Computed values

* α-cristobalite SiO2(101) slab terminated by 4.9 single Si–OH groups per nm² of surface, etch step (*O)SiF3 + HBr(g) → *OH + SiBrF3(g) (HBr breaking the last Si-O back bond; once the site has reacted with 2 HF), simulation box with 1.63 nm² in-plane area: transition-state theory on HSE06-D3(BJ)//r2SCAN+rVV10 with a CCSD(T) cluster correction (remark: r2SCAN+rVV10 missed its lab check on barriers; a higher saddle may lie on the way; the saddle covers only a later part of the step) log10 of the rate constant in s⁻¹ for reaction from the adsorbed state at 25 °C -10.5